Simulation summary

P3121 GeO2(10-10) on P-6m2 WN(0001)
functional: r²SCAN+rVV10
remark: an idealized interface; this method failed its lab check
inverse interfacial capacitance density in the optical limit: -2.3 m²/F
clamped-ion EOT penalty: -0.8 angstrom

P-3m1 Mg(OH)2(0001) on Pm-3m FeCo(110)
functional: r²SCAN+rVV10
remark: an idealized interface; this method failed its lab check
inverse interfacial capacitance density in the optical limit: 0.2 m²/F
clamped-ion EOT penalty: 0.1 angstrom

epitaxial Ba0.75Sr0.25O on Si(001), with 4 added O atoms
functional: r²SCAN+rVV10
remark: an idealized interface; not checked against measurements
inverse interfacial capacitance density in the optical limit: 7.5 m²/F
clamped-ion EOT penalty: 2.6 angstrom

tetragonal Zr$_{3}$GeO$_{8}$(001) on top of tetragonal WSi$_{2}$(001)
functional: r²SCAN+rVV10
remark: an idealized interface; this method failed its lab check
inverse interfacial capacitance density in the optical limit: -0.2 m²/F
clamped-ion EOT penalty: -0.1 angstrom

P42/nmc ZrO2(001) on P4/mmm TiAl(110)
functional: r²SCAN+rVV10
remark: an idealized interface; this method failed its lab check
inverse interfacial capacitance density in the optical limit: -2.7 m²/F
clamped-ion EOT penalty: -0.9 angstrom

TiO$_{2}$(101) [P4$_{2}$/mnm] on top of tetragonal MoO$_{2}$(100), which rearranged
functional: r²SCAN+rVV10
remark: carriers leaked into the film; an idealized interface; this method failed its lab check
inverse interfacial capacitance density in the optical limit: 1.2 m²/F
clamped-ion EOT penalty: 0.4 angstrom

rhombohedral Ga$_{2}$O$_{3}$(0001) on top of fcc Au(111)
functional: r²SCAN+rVV10
remark: an idealized interface; this method failed its lab check
inverse interfacial capacitance density in the optical limit: -1.9 m²/F
clamped-ion EOT penalty: -0.7 angstrom

Fm-3m MgO(100) on Fm-3m VN(100)
functional: r²SCAN+rVV10
remark: carriers leaked into the film; an idealized interface; this method failed its lab check
inverse interfacial capacitance density in the optical limit: 1.2 m²/F
clamped-ion EOT penalty: 0.4 angstrom

Fm-3m ZrO2(110), distorted by relaxation, on P42/mnm IrO2(100)
functional: r²SCAN+rVV10
remark: an idealized interface; this method failed its lab check
inverse interfacial capacitance density in the optical limit: 2.4 m²/F
clamped-ion EOT penalty: 0.8 angstrom

trigonal La$_{2}$O$_{3}$(0001) on top of fcc Al(100)
functional: r²SCAN+rVV10
remark: an idealized interface; this method failed its lab check
inverse interfacial capacitance density in the optical limit: -1.3 m²/F
clamped-ion EOT penalty: -0.4 angstrom

orthorhombic Si$_{2}$N$_{2}$O(100) on top of fcc Al(111)
functional: r²SCAN+rVV10
remark: an idealized interface; this method failed its lab check
inverse interfacial capacitance density in the optical limit: -2.2 m²/F
clamped-ion EOT penalty: -0.7 angstrom

cubic HfO$_{2}$(110) (distorted by relaxation) on top of fcc Cu(110)
functional: r²SCAN+rVV10
remark: an idealized interface; this method failed its lab check
inverse interfacial capacitance density in the optical limit: 0.0 m²/F
clamped-ion EOT penalty: 0.0 angstrom